- cristobalite-type BAsO4 [I-4]: AFQMC on cohesion (against r²SCAN) cohesive energy correction ΔE_coh from AFQMC 0.01 eV per atom